DFT results

With r2SCAN, we obtain for K3Tl3H4F2 in C2 a mean distance between the thallium site and the 6 closest atoms of 2.766 Å.